Computed values

rev-vdW-DF2 gives CH2C(O)CHC(CH2)O* → CH2C(O)CHC(CH)O* + H* on Ru(0001) (remark: this method missed its lab check) a forward activation barrier from the adsorbed reactant of 0.96 eV. rev-vdW-DF2 gives the band of the antisymmetric C-H stretch of CH3 bonded to N (mixed with the C-H stretch of CH3 bonded to N; the lower in wavenumber of 2 such; 5 modes per cell) at the reacting site after the step N-H* + Hf(NMe2)4 → N-Hf(NMe2)3* + HNMe2 on NH2/H-terminated AlN(10-10) (one NH2 on each surface Al, one H on each surface N) (0.9 nm² cell) (remark: the product may have lower forms) a bond length averaged over the stretching bonds of 1.114 angstrom. harmonic transition-state theory on r2SCAN+rVV10//rev-vdW-DF2 predicts that the surface reaction Ti(N(CH3)2)2Cl2(ads) + AlH2(ads) → Ti(N(CH3)2)2Cl(ads) + AlH2Cl(ads) on aluminum-terminated γ-TiAl(110) (remark: the same calculation in rev-vdW-DF2 missed its lab check on barriers; the slab's lower magnetic state isn't used) has a log10 of the site-normalized forward rate constant in s⁻¹ at unit coverages, 200 °C of 6.7, a log10 of the site-normalized forward rate constant in s⁻¹ at unit coverages, 300 °C of 7.8 and a log10 of the site-normalized forward rate constant in s⁻¹ at unit coverages, 400 °C of 8.6. DD-PBE0 on HSE06 geometries gives the (C_Si + Ge_Si) complex in α-quartz silicon(IV) oxide (charge +1, spin 1/2, about C1 symmetry, nucleus: Ge with 4 O at 1.71 to 1.82 Å, part of the defect, 4.14 Å from the atom with the most spin) (remark: the isotropic part lacks core polarization) an isotropic ⁷³Ge hyperfine constant of 0.06 MHz and a ⁷³Ge dipolar hyperfine constant T (A∥ = a_iso + 2T) of -0.04 MHz. r2SCAN with spin–orbit coupling + Boltzmann transport with a constant mean free path predicts that Heusler Au2ZrIn [Fm-3m] (r2SCAN structure) (remark: the same calculation in r2SCAN missed its lab check) has an ordinary low-field Hall coefficient R_H at 295 K (negative for electrons) of -4.56 ×10⁻¹⁰ m³/C. HSE06//r2SCAN+rVV10 gives anatase TiO2(101) after O-to-F exchange of 5.2 O atoms/nm² (2 F per O removed), starting from the clean surface (1.16 nm² cell) a slab VBM vs. vacuum of -10.44 eV and a vacuum-aligned CBM energy of the slab of -6.57 eV. one-shot HSE06 on r2SCAN+rVV10 orbitals and geometries predicts that an unsupported 8-cation-layer ZrO2 (100) slab cleaved from the tetragonal P42/nmc phase (indexed on a 3.6 × 3.6 × 5.2 Å cell, with 3 H2O taken up on each face per 37 Å² cell) (remark: this method missed its lab check; some molecules are loosely bound and turn easily; sensitive to the arrangement of H; the k-mesh can miss a band edge) has an ionisation energy I from bulk E_v (mean of top and bottom faces) of 7.31 eV. r2SCAN-D4/SMD//B3LYP-D4 gives the aqueous cleavage of the Si-As bond of SiH2(OH)-AsH2 (a cluster model of arsenic-doped silicon) by HF2⁻ (3 further explicit waters, etchant at 1 mol/L, associative path) (remark: this method missed its lab check) a Gibbs free energy of activation ΔG‡ at 25 °C for the greatest climb from the reactants or any previously reached minimum of 42.7 kJ mol⁻¹ and a log10 of the Eyring rate constant per bond (s⁻¹) at 25 °C and 1 M etchant of 5.3. transition-state theory on optB88-vdW//r2SCAN+rVV10 gives the reaction OH* + CF3C2H4SH → C3H4F3S* + H2O on a-Al2O3 (7.2 OH/nm²) (1.11 nm² cell, gas at 10 Pa) (remark: r2SCAN+rVV10 missed its lab check on sticking probabilities; a lower path may exist; one patch of a glass that a learned potential made; the slab has a lower form) a log10(r_net / s⁻¹) per site at 150 °C, competing reactions neglected of -2.0, a log10(r_net / s⁻¹) per site at 250 °C, competing reactions neglected of -2.0, a log10(r_net / s⁻¹) per site at 350 °C, competing reactions neglected of -1.9 and a log10(r_net / s⁻¹) per site at 450 °C, competing reactions neglected of -1.9. HSE06 on r2SCAN geometries gives an O atom (neighbours Ga at 1.85 Å (which has 4 O), Zn at 2.06 Å (5 O), In at 2.18 Å (5 O); 1.74 Å from the defect) at an O vacancy (charge +2; the missing O was bonded to 2 In and 2 Zn; nearest metals In at 2.0 Å, Zn at 2.5 Å, In at 2.6 Å, Zn at 3.1 Å and Zn at 3.3 Å) in amorphous InGaZnO4 of low density (5.53 g/cm³) (remark: such values missed their lab check; a learned potential made the glass; includes a lasting rearrangement of the glass) a C_Q (e²qQ/h) of ¹⁷O of -4.36 MHz and a quadrupole asymmetry parameter η of 0.53. r2SCAN+rVV10 predicts that the reaction Si2H6(g) → SiH3* + SiH3* (dissociative adsorption) at the two atoms of one dimer (bare Si and bare Si) on otherwise hydrogen-terminated silicon (001)-(2×1) with one germanium atom in the nearest equivalent top site not bonded to the reaction site (2.36 nm² cell) (remark: this method missed its lab check on barriers) has a ΔE‡ (from the adsorbed state) of 0.40 eV, a transition state energy with respect to the isolated reactants of -0.02 eV, an energy barrier of the reverse step of 2.67 eV and an overall energy barrier (largest rise from any state to a later one) of 0.40 eV. transition-state theory on rev-vdW-DF2 on r2SCAN+rVV10 geometries gives one Ne atom on free-standing graphene with a ten-atom hole (two fused rings) whose 8 rim atoms each carry one H (remark: not checked against measurements; rough, by a factor of ten or more; no tunnelling) a log10 of the through-sheet barrier-crossing rate (s⁻¹ per pore, from the gas phase at 1 bar, 25 °C) of 6.3 and a log10 of the through-sheet barrier-crossing rate (s⁻¹ per pore, from the gas phase at 1 bar, 400 °C) of 6.9.